Simulation summary

When aniline adsorbed on amorphous HfO2 surface bearing 6.7 OH groups per nm² (1.19 nm² surface unit cell) is calculated with r2SCAN+rVV10 (remark: not checked against measurements; one patch of a glass that a learned potential made), the E_ads of the molecule (negative = bound) is -1.40 eV.
We ran HSE06-D3(BJ)//r2SCAN+rVV10 on methylsilane adsorbed on amorphous Al2O3 surface bearing 7.2 OH groups per nm² (1.11 nm² surface unit cell) (remark: not checked against measurements; includes a surface proton's move; one patch of a glass that a learned potential made; the slab has a lower form) and found that its E_ads of the molecule (negative = bound) is -0.63 eV.
When methylsilane adsorbed on chlorine-passivated Si0.5Ge0.5(100)-(2×1) surface with a single Cl on every dimer atom (1.22 nm² surface unit cell) is calculated with HSE06-D3(BJ)//r2SCAN+rVV10 (remark: not checked against measurements; one random arrangement of the alloy), the E_ads of the molecule (negative = bound) is -0.23 eV.
We ran rev-vdW-DF2//r2SCAN+rVV10 on HfCl4 adsorbed on a full inhibitor layer of 1,2,4-triazole (bound by triazole + OH* → C2H2N3* + H2O; 3.4 per nm²), less one molecule per cell, on amorphous SiO2 surface bearing 4.1 OH groups per nm² (1.45 nm² surface unit cell) (remark: not checked against measurements; one patch of a glass that a learned potential made; the slab has a lower form) and found that its E_ads of the molecule (negative = bound) is -1.46 eV.
When dicarbonyl(cyclopentadienyl)(ethyl)ruthenium adsorbed on a full inhibitor layer of bis(dimethylamino)dimethylsilane (bound by SiMe2(NMe2)2 → SiC6H17N2* + ½ H2; 1.9 per nm²) on bare Ru(0001) surface (1.57 nm² surface unit cell) is calculated with r2SCAN+rVV10 (remark: not checked against measurements), the E_ads of the molecule (negative = bound) is -0.66 eV.
When benzoic acid adsorbed on bare W(110) (1.13 nm² cell) is calculated with rev-vdW-DF2//r2SCAN+rVV10 (remark: this method missed its lab check on desorption), the E_ads of the molecule (negative = bound) is -3.76 eV.
We ran rev-vdW-DF2//r2SCAN+rVV10 on MoCl5 adsorbed on a full inhibitor layer of butanethiol (bound by BuSH + OH* → C4H9S* + H2O; 5.6 per nm²) on model native oxide of Cu: Cu2O(100), bridging OH coverage 5.6 per nm² (1.43 nm² surface unit cell) (remark: not checked against measurements; the adsorbed precursor is ionized, so this holds only at about one per cell) and found that its E_ads of the molecule (negative = bound) is -0.76 eV.
We ran rev-vdW-DF2//r2SCAN+rVV10 on Si2Cl6 adsorbed on a full inhibitor layer of butanethiol (bound by BuSH → C4H9S* + ½ H2; 6.1 per nm²) on bare Cu(111) (1.48 nm² cell) (remark: not checked against measurements) and found that its E_ads of the molecule (negative = bound) is -0.34 eV.
When tetrakis(dimethylamido)hafnium adsorbed on a full inhibitor layer of acetic acid (bound by AcOH + OH* → C2H3O2* + H2O; 3.4 per nm²) on a-WO3 surface (4.1 OH nm⁻²) representing the native oxide of tungsten (1.46 nm² surface unit cell) is calculated with r2SCAN+rVV10 (remark: not checked against measurements; may be too low, as electrons probably enter the slab's coarsely sampled conduction band; one patch of a glass that a learned potential made), the E_ads of the molecule (negative = bound) is -1.69 eV.
We ran optB88-vdW//r2SCAN+rVV10 on tetrakis(dimethylamido)hafnium adsorbed on a full inhibitor layer of 3-hexyne (bound by hexyne → C6H9* + ½ H2; 3.0 per nm²) on bare Pt(111) surface (1.67 nm² surface unit cell) (remark: not checked against measurements) and found that its E_ads of the molecule (negative = bound) is -0.96 eV.
When GeH4 adsorbed on amorphous Si2N2O surface model with NH2, OH and NH groups at respective areal densities of 1.7, 3.4 and 3.4 nm⁻² (1.18 nm² surface unit cell) is calculated with HSE06-D3(BJ)//r2SCAN+rVV10 (remark: not checked against measurements; one patch of a glass that a learned potential made; the slab has a lower form), the E_ads of the molecule (negative = bound) is -0.35 eV.
We ran rev-vdW-DF2//r2SCAN+rVV10 on MoCl5 adsorbed on a full inhibitor layer of aniline (bound by aniline + OH* → C6H6N* + H2O; 3.9 per nm²) on amorphous Ta2O5 surface bearing 4.7 OH groups per nm² (1.27 nm² surface unit cell) (remark: not checked against measurements; its electronic state is in doubt; one patch of a glass that a learned potential made; the adsorbed precursor is ionized, so this holds only at about one per cell; the slab has a lower form) and found that its E_ads of the molecule (negative = bound) is -0.69 eV.